r2SCAN+rVV10 run on Sn₂MgK₂S₆ (space group C2/m, monoclinic), for T = 600 K finished: cubic anharmonicity of the forces at classical thermal amplitudes as a percentage of the harmonic term = 27, percentage of the inverse lifetime of heat-carrying phonons due to four-phonon collisions = 10, off-diagonal contribution to lattice thermal conductivity in percent = 22